Calculated properties

| Compound | Space group | System | Functional | Remark | Result |
|---|---|---|---|---|---|
| monoclinic HfO$_{2}$ | P2$_{1}$/c, monoclinic | N–Sn complex (N$_{\mathrm{i}}$–Sn$_{\mathrm{Hf}}$), charge +3, atom: N with 3 O at 1.39 to 1.43 Å, 1 Sn at 2.29 Å and 2 Hf at 2.81 to 2.85 Å, part of the defect | HSE06 ΔSCF on r2SCAN geometries | such values missed their lab check | core-level N 1s binding-energy shift (relative to N on O's site at charge -1) 9.97 eV |
| H-covered Si(100)-p(2×1) with all dimers doubly occupied (one H per dimer Si) | - | N atom (in C6H18N3Ti; bonded to 2 C and Ti; one of 3 alike) of the adsorbed product of the step Si-H* + Ti(NMe2)4 → Si-Ti(NMe2)3* + HNMe2, surface coverage 0.85 nm⁻² | r2SCAN ΔSCF on r2SCAN+rVV10 geometries | not checked against measurements; the product may have lower forms | core-level N 1s binding-energy shift (relative to N bonded to 2 C and Ti in gaseous Ti(NMe2)4) 0.13 eV; initial-state part of the N 1s shift (relative to N bonded to 2 C and Ti in gaseous Ti(NMe2)4) 1.43 eV; final-state (screening) part of the N 1s shift (relative to N bonded to 2 C and Ti in gaseous Ti(NMe2)4) -1.30 eV |
| SiO$_{2}$-covered Si$_{3}$N$_{4}$ (model 2) | - | N atom (bonded to 3 Si at 1.70 to 1.84 Å; 1.7 Å from the defect's centre; 1.3 Å into the amorphous Si3N4 from the interface) at a Si dangling bond (backed by three N) (charge +1; 2.5 Å into the amorphous Si3N4 from the interface) in a stack | HSE06 ΔSCF | atoms' shifts narrowly missed their lab check; one small model of the interface | core-level N 1s binding-energy shift (relative to the same atom without the defect) 1.43 eV |
| h-BN | - | B vacancy (V$_{\mathrm{B}}$), at the measured lattice, charge -3, atom: N with 3 B at 1.42 to 1.66 Å, 1.9 Å from the defect | r2SCAN ΔSCF | such values missed their lab check | core-level N 1s binding-energy shift (relative to the perfect crystal) -4.03 eV; initial-state part of the N 1s shift (relative to the perfect crystal) -3.84 eV; final-state (screening) part of the N 1s shift (relative to the perfect crystal) -0.19 eV |
| Si$_{4}$O$_{5}$N$_{2}$-covered Si(001) | - | N atom (bonded to 3 Si at 1.70 to 1.73 Å; 6.1 Å from the defect's centre; 1.9 Å into the amorphous Si4O5N2 from the interface) at a Si vacancy (charge -1; spin moment 1 μB; 1.8 Å into the Si from the interface) in a stack | PBEsol ΔSCF on HSE06 geometries | atoms' shifts narrowly missed their lab check; one small model of the interface; the mean of any spin-split line | core-level N 1s binding-energy shift (relative to the same atom without the defect) -0.15 eV |
| adsorbate-free (111) surface of CoSi$_{2}$ with Si/Co/Si as its top three atomic layers | - | N atom (in N2; bonded to N, and to Co of the surface) of reacted N2O (split into N2 (on Co) and O (on Si)), surface coverage 0.91 nm⁻² | PBEsol ΔSCF on r2SCAN+rVV10 geometries | not checked against measurements; other products may be lower | core-level N 1s binding-energy shift (relative to N bonded to N and O in gaseous N2O, after adding the adsorbate-free surface's work function) -7.10 eV |
| wurtzite ZnO | P63mc | N on O's site next to interstitial H, charge 0, atom: N with 1 H at 1.03 Å and 4 Zn at 2.02 to 2.03 Å, part of the defect | PBEsol ΔSCF on r2SCAN geometries | such values missed their lab check | core-level N 1s binding-energy shift (relative to N on O's site at charge -1) 1.83 eV |
| bare TiN(100) | - | N atom (bonded to 2 H, and to Ti of the surface) of intact adsorbed NH2, coverage 0.86 per nm² | RPBE ΔSCF on r2SCAN+rVV10 geometries | not checked against measurements; the hole is probably overscreened in this small cell | core-level N 1s binding-energy shift (relative to N bonded to 3 H in gaseous NH3, after adding the adsorbate-free surface's work function) -5.28 eV |
| clean W(110) surface | - | N atom (in C2H6N; bonded to 2 C, and to 2 W of the surface) of the adsorbed product of the step Hf(NMe2)4 → Hf(NMe2)3* + NMe2*, surface coverage 0.88 nm⁻² | PBEsol ΔSCF on r2SCAN+rVV10 geometries | not checked against measurements; the product may have lower forms | core-level N 1s binding-energy shift (relative to N bonded to 2 C and Hf in gaseous Hf(NMe2)4, after adding the adsorbate-free surface's work function) 0.62 eV |
| clean (-111) face of ZrO$_{2}$ in the monoclinic phase | - | N atom (in C2H6N; bonded to 2 C, and to 2 Zr of the surface) of the adsorbed product of the step SiMe3(NMe2) → SiMe3* + NMe2*, surface coverage 0.75 nm⁻² | HSE06 ΔSCF on r2SCAN+rVV10 geometries | not checked against measurements; the product may have lower forms | core-level N 1s binding-energy shift (relative to N bonded to 2 C and Si in gaseous SiMe3(NMe2)) -1.00 eV |
| β-Si3N4 | P63/m | vacancy of N next to interstitial H, charge +2, on the N site with 3 Si at 1.73 Å, atom: N with 3 Si at 1.66 to 1.77 Å, 2.8 Å from the defect | HSE06 ΔSCF on r2SCAN geometries | such values missed their lab check | core-level N 1s binding-energy shift (relative to the same site in the perfect crystal) 1.75 eV; core-level N 1s binding-energy shift (relative to the mean over N's sites in the perfect crystal) 1.85 eV |
| bare Ir(111) | - | N atom (in C6H18HfN3; bonded to 2 C and Hf) of the adsorbed product of the step Hf(NMe2)4 → Hf(NMe2)3* + NMe2*, coverage 0.98 per nm² | r2SCAN ΔSCF on r2SCAN+rVV10 geometries | not checked against measurements; the product may have lower forms; the hole is probably overscreened in this small cell | core-level N 1s binding-energy shift (relative to N bonded to 2 C and Hf in gaseous Hf(NMe2)4, after adding the adsorbate-free surface's work function) 0.59 eV; final-state (screening) part of the N 1s shift (relative to N bonded to 2 C and Hf in gaseous Hf(NMe2)4, after adding the adsorbate-free surface's work function) -1.58 eV |
| (101) surface of α-cristobalite SiO$_{2}$ with a single-silanol density of 4.9 nm⁻² | - | N atom (in C9H22N3, which has no bond to the surface; bonded to H and 2 C) of reacted N,N'-diisopropyl-N'',N''-dimethylguanidine (turned into C9H22N3 (with H from the slab, with no bond to the surface)), surface coverage 0.61 nm⁻² | PBEsol ΔSCF on r2SCAN+rVV10 geometries | not checked against measurements; other products may be lower | core-level N 1s binding-energy shift (relative to N bonded to H and 2 C in gaseous Hguan) 1.22 eV |
| wurtzite GaN | P63mc | Zn on Ga's site, charge -1, atom: N with 3 Ga at 1.91 to 1.92 Å and 1 Zn at 2.02 Å, 2.0 Å from the defect | r2SCAN ΔSCF | such values missed their lab check | core-level N 1s binding-energy shift (relative to the perfect crystal) -0.87 eV; initial-state part of the N 1s shift (relative to the perfect crystal) -0.87 eV; final-state (screening) part of the N 1s shift (relative to the perfect crystal) 0.00 eV |
| clean α-Al$_{2}$O$_{3}$(0001) surface | - | N atom (bonded to 2 H and C, and to Al of the surface) of intact adsorbed aniline, surface coverage 0.73 nm⁻² | PBEsol ΔSCF on r2SCAN+rVV10 geometries | not checked against measurements | core-level N 1s binding-energy shift (relative to N bonded to 2 H and C in gaseous aniline) 1.64 eV |
| w-AlN | - | H–vacancy complex (H$_{\mathrm{i}}$–V$_{\mathrm{N}}$), charge -2, atom: N with 4 Al at 1.83 to 1.95 Å, 2.3 Å from the defect | PBEsol ΔSCF on r2SCAN geometries | such values missed their lab check | core-level N 1s binding-energy shift (relative to the perfect crystal) -1.49 eV |